orthorhombic Ru7Rh in #35 by GGA-PBEsol → density of states within about 0.2 eV of the Fermi energy 0.815 states/eV per atom